diamond (C), substitutional O impurity, neutral, 2 unpaired electrons, 1e20 defects/cm³
functional: PBEsol (partly with r2SCAN force constants) + T-matrix and Boltzmann transport
remark: the same calculation in r2SCAN missed its lab check; leaves out scattering by the defect's spin or reorientation; from a small supercell, whose images affect the defect strongly
mean phonon-defect scattering rate (4 THz): 0.29 ns⁻¹
mean phonon-defect scattering rate (6 THz): 1.7 ns⁻¹
mean phonon-defect scattering rate (8 THz): 7.3 ns⁻¹
mean phonon-defect scattering rate (12 THz): 160 ns⁻¹
mean phonon-defect scattering rate (16 THz): 130 ns⁻¹
mean phonon-defect scattering rate (24 THz): 99 ns⁻¹

gas-phase reaction Si(CH3)3(OH) → Si(CH3)2(OH) + CH3
functional: a collision-limit estimate on ωB97M(2)//PBE0-D3(BJ) with Lindemann falloff
remark: not checked against measurements
log10 of an upper bound on the rate constant in s⁻¹ (300 °C, in 100 Pa of N2): -17.4

amorphous oxide of In and Zn in the atomic ratio 1:3, O atom (neighbours Zn at 1.89 Å (which has 4 O), Zn at 1.93 Å (4 O), Zn at 1.95 Å (4 O), Zn at 1.96 Å (4 O)), defect-free, quenched sample 4, 1 eV broadening, energy scale calibrated to ZnO's measured peak
functional: LAK with a full core hole on r2SCAN geometries
remark: such values missed their lab check; a learned potential made the glass
onset of the O K-edge absorption (where the cross-section reaches 0.25 Mb): 532.16 eV
centroid of the O K-edge absorption (over 528 to 548 eV): 539.04 eV
peak energy of the O K-edge absorption (1st of 3 peaks): 534.9 eV
peak energy of the O K-edge absorption (2nd of 3 peaks): 537.8 eV
peak energy of the O K-edge absorption (3rd of 3 peaks): 543.7 eV

(Lu, Ta) co-doped monoclinic ZrO₂ (P21/c) with 6.25% Lu and 6.25% Ta on the cation sites, stress-free, one quasi-random Zr28Lu2Ta2O64 cell
functional: r2SCAN+rVV10
effective coordination number of Lu: 6.8
mean bond length of Lu: 2.222 Å
effective coordination number of Zr: 6.7
mean bond length of Zr: 2.141 Å
effective coordination number of Ta: 6.6
mean bond length of Ta: 2.046 Å

In3AlAs4 [P-43m], Fe on In's site, an ordered alloy, with the pure elements as reservoirs
functional: r2SCAN+rVV10 with HSE06 band edges
remark: not checked against measurements
formation energy with Fermi level in mid gap: 1.52 eV
most stable charge with Fermi level in mid gap: 0.00 e

polar orthorhombic (Pca21) Hf0.5Zr0.5O2 with Y on 6.25% of the cation sites and compensating vacancies on 1.56% of the O sites, clamped to the polar phase's (111) plane at -2% biaxial strain, in its own lowest orientation, one quasi-random Hf15Zr15Y2O63 cell
functional: r2SCAN+rVV10
effective coordination number of Y: 6.4
mean bond length of Y: 2.241 Å
effective coordination number of Hf: 6.7
mean bond length of Hf: 2.117 Å
effective coordination number of Zr: 6.6
mean bond length of Zr: 2.129 Å

the aqueous oxidation of the Si-Ge bond of SiH2F-GeH3 (a cluster model of SiGe) by H2O2, 3 further explicit waters, etchant at 1 mol/L, multistep oxidation
functional: DLPNO-CCSD(T)/CBS//B3LYP-D4 plus ωB97M-V/SMD solvation
remark: this method missed its lab check
Gibbs energy of the reactant complex relative to the separated reactants (25 °C): 28.7 kJ/mol
Gibbs energy of the first transition state relative to the separated reactants (Si-O forms and 2 H transfers, 25 °C): 63.7 kJ/mol
Gibbs energy of the intermediate relative to the separated reactants (adduct, 25 °C): 57.1 kJ/mol
Gibbs energy of the second transition state relative to the separated reactants (Ge-O forms, Si-Ge breaks, O-O breaks and 2 H transfers, 25 °C): 84.6 kJ/mol
Gibbs energy of the product complex relative to the separated reactants (25 °C): -441.8 kJ/mol

amorphous HfO₂ with 6.7 OH/nm², reaction [CH3O3S]* + HfCp(NMe2)3 → NMe2* + [CH3O3S]Hf(C5H5)(NMe2)2* (HfCp(NMe2)3 = (cyclopentadienyl)tris(dimethylamido)hafnium) at a full inhibitor layer of methanesulfonic acid (bound by MeSO3H + OH* → CH3SO3* + H2O; 4.2 per nm²), 1.19 nm² cell, gas at 10 Pa
functional: transition-state theory on optB88-vdW//r2SCAN+rVV10
remark: not checked against measurements; from a constrained structure, not a true saddle; in the adsorbed product the ligand only bridges to the surface; one patch of a glass that a learned potential made; other bonds change too; with estimated vibrations
log10 of the reverse rate constant in s⁻¹ (250 °C): -0.8